Computed values

We ran DD-PBE0 on HSE06 geometries on Ti on Zr's site next to a vacancy of O in monoclinic ZrO2 (P21/c) (charge -1, spin 1/2, on the O site with 3 Zr at a mean 2.09 Å, about C1 symmetry, nucleus: Zr with 6 O at 2.04 to 2.29 Å, 3.36 Å from the atom with the most spin) (remark: not checked against measurements; the sign means little, as η is near 1) and found that its quadrupole interaction constant eQV_zz/h for zirconium-91 is 31.3 MHz.